Computed values

crystal; space group; method; E_form [eV/atom]
CuPt4Pd2; C2/m; r2SCAN meta-GGA; -0.06